Crystal; Case; Theory; Remark; Electric quadrupole interaction constant C_Q(⁶⁷Zn) [MHz]
amorphous InGaZnO4 cooled from the melt at 3 K/ps; Zn atom (bonded to 4 O at 1.90 to 2.00 Å), defect-free, melt-quenched sample 3; HSE06 on r2SCAN geometries; "such values missed their lab check; a learned potential made the glass"; -19.0